Simulation summary

CH3 adsorbed on Rh(111) | RPBE//rev-vdW-DF2 (remark: the same calculation in rev-vdW-DF2 missed its lab check on binding energies) | harmonic-oscillator adsorption free energy at 10 Pa, 200 °C: -0.22 eV | harmonic-oscillator adsorption free energy at 10 Pa, 300 °C: 0.02 eV | harmonic-oscillator adsorption free energy at 10 Pa, 400 °C: 0.26 eV
a 2-atom Ru cluster on Cu(100), lowest form found, unreacted with the surface | r²SCAN+rVV10 (remark: this method missed its lab check) | island binding energy per atom with respect to well-separated adatoms (> 0 if bound): 0.66 eV | adatom detachment energy (one atom, final state an isolated adatom): 1.32 eV | formation energy per metal atom (reference: bulk metal): 2.16 eV | cohesive energy per atom of the adsorbed cluster, including its bonding to the surface, vs. free atoms (positive = bound): 4.51 eV
bare W(110), Si atom (bonded to 3 C and Cl) of intact adsorbed SiMe3Cl, coverage 0.88 per nm² | r²SCAN+rVV10 (remark: at best metastable, as a reacted form is lower) | smallest bond length d(Si–C): 1.85 angstrom | length of the longest silicon–carbon bond: 1.86 angstrom | Si–Cl bond length: 2.15 angstrom | height relative to the topmost heavy atom of the surface before adsorption: 4.0 angstrom
wurtzite Al0.67Sc0.33N with Ga on 50% of the cation sites, stress-free, one quasi-random Ga24Sc16Al8N48 cell | r²SCAN+rVV10 (remark: this method missed its lab check) | ε∞ (E ⊥ c): 5.54 | ε∞,∥: 5.74
Si₀.₅Ge₀.₅(100)-(2×1):H (one H per dimer atom), etch step (*Ge)(*Si)Si(OH)2 + H2O(g) → (*Si)Si(OH)3 + *GeH (H2O breaking the Si-Ge back bond; once the site has reacted with 1 H2O), at the Si that starts bonded to O at 1.64, O at 1.65, Si at 2.36 and Ge at 2.40 Å, whose 2.40 Å bond breaks, 1.22 nm² cell | transition-state theory on r²SCAN+rVV10 (remark: this method missed its lab check on barriers; one random arrangement of the alloy) | log10 reaction rate (s⁻¹ per free site, from gas, 1 Torr, 25 °C): -9.5 | log10 reaction rate (s⁻¹ per free site, from gas, 1 Torr, 250 °C): -4.8 | log10 reaction rate (s⁻¹ per free site, from gas, 1 Torr, 600 °C): -2.1 | log₁₀ of the surface reaction rate constant k (s⁻¹) from the adsorbed state at 25 °C: -6.8 | log₁₀ of the surface reaction rate constant k (s⁻¹) from the adsorbed state at 250 °C: 1.0 | log₁₀ of the surface reaction rate constant k (s⁻¹) from the adsorbed state at 600 °C: 5.2
single Ir atom adsorbed on a pseudomorphic Ru single layer on Ir(111) | r²SCAN+rVV10 (remark: not checked against measurements; the program warned about an electronic state; the added element's arrangement is assumed) | minimum activation energy for surface diffusion by hopping: 0.555 eV
initially bare β-Si3N4(10-10), after adsorbing 6.0 Cl per nm², 1.32 nm² cell | r²SCAN+rVV10 (remark: a rebuilt layer, which a real surface needn't reach) | total number of ruptured back bonds in the cell: 3
the aqueous cleavage of the Si-N bond of Si(NH2)3-N(SiH3)2 (a cluster model of silicon nitride) by NH3, 3 further explicit waters, etchant at 1 mol/L, associative path | PBE0-D3(BJ)/SMD//B3LYP-D4 (remark: this method missed its lab check; in ωB97M-V/SMD it lies below a neighboring minimum, so is no barrier from that side) | ΔG‡(TS2) with respect to the separated reactants for Si–N bond formation at 25 °C: 68.3 kJ/mol
wurtzite AlN [P63mc], interstitial vanadium (V, which isn't a vacancy), in the lowest form on its migration path | HSE06 hybrid DFT (remark: depends on the cell's size; a rival form or path lies close; the supercell may bias an open shell's anisotropy; not checked against measurements) | lowest of the three principal elastic dipole components, charge +2, Fermi level pinned to the VBM (positive = lattice dilation): 10.2 eV | middle eigenvalue of the elastic dipole tensor, charge state +2, EF at the valence band maximum (positive for lattice expansion): 10.2 eV | largest principal elastic dipole component, q = +2, Fermi level referenced to and set at the VBM (positive sign for lattice dilation): 19.3 eV
amorphous-phase InGaZnO₄, O atom (bonded to 1 In, 1 Ga and 1 Zn; 3.04 Å from the defect) at interstitial H (charge -1; as a hydroxyl; nearest metals Zn at 2.3 Å, Ga at 2.5 Å, Zn at 2.8 Å, Ga at 2.9 Å and Ga at 3.2 Å) | LAK on r²SCAN geometries (remark: such values missed their lab check; a learned potential made the glass; it may ionize in a larger cell; metals trap two of the electrons, and in HSE06 such forms are almost never as stable as charge +1; includes a lasting rearrangement of the glass) | ¹⁷O NMR quadrupolar coupling parameter C_Q: 5.01 MHz
an isolated pair of neutral Br and I atoms, lowest electronic state found, positive if the I end is positive | scalar-relativistic r²SCAN | permanent dipole moment (PDM) at R = 0.3 Å: -3.08 D | permanent dipole moment (PDM) at R = 0.35 Å: -1.84 D | permanent dipole moment (PDM) at R = 0.4 Å: -2.28 D | permanent dipole moment (PDM) at R = 0.45 Å: -2.53 D | permanent dipole moment (PDM) at R = 0.5 Å: -1.37 D | permanent dipole moment (PDM) at R = 0.6 Å: -1.03 D
amorphous InGaZnO_x (In/Ga/Zn molar ratio 1/1/2), Zn atom (bonded to 4 O at 1.93 to 2.11 Å) (the lower in coupling of 2 such), defect-free, melt-quenched sample 2 | LAK on r²SCAN geometries (remark: such values missed their lab check; a learned potential made the glass) | electric quadrupole interaction constant C_Q(⁶⁷Zn): -24.8 MHz
a-HfO₂ (6.7 OH/nm²), reaction O-H* + HfCp(NMe2)3 → O-Hf(C5H5)(NMe2)2* + HNMe2 (HfCp(NMe2)3 = (cyclopentadienyl)tris(dimethylamido)hafnium) at a full inhibitor layer of acetylacetone (enol) (bound by Hacac + OH* → C5H7O2* + H2O; 3.3 per nm²), 1.19 nm² periodic slab, gas held at 10 Pa | transition-state theory on optB88-vdW//r²SCAN+rVV10 (remark: not checked against measurements; a higher saddle may lie on the way; a surface atom is drawn up, over an unknown barrier; an unconfirmed saddle; one patch of a glass that a learned potential made; with estimated vibrations) | base-10 logarithm of the per-site net rate in s⁻¹ at 150 °C, assuming no competing reactions: -21.3 | base-10 logarithm of the per-site net rate in s⁻¹ at 250 °C, assuming no competing reactions: -18.6 | base-10 logarithm of the per-site net rate in s⁻¹ at 350 °C, assuming no competing reactions: -16.7
RuAl (ruthenium monoaluminide) [Pm3̄m, #221], Mg_{Ru} | LAK + defect scattering theory (remark: not checked against measurements) | dilute-limit defect resistivity per at.%: 7.02 μΩ cm per at.%
gaseous SnMe2⁻, doublet, anion of: dimethyltin | ωB97X-D3(BJ) | zero-point energy correction: 1.883 eV
BI₃ on the (110) surface of molybdenum | detailed balance with unit sticking on rev-vdW-DF2 (remark: this method missed its lab check on binding energies; some starts fell apart, so it may be short-lived) | log10 k_des (s⁻¹) at 200 °C: 1.1 | log10 k_des (s⁻¹) at 300 °C: 3.7 | log10 k_des (s⁻¹) at 400 °C: 5.6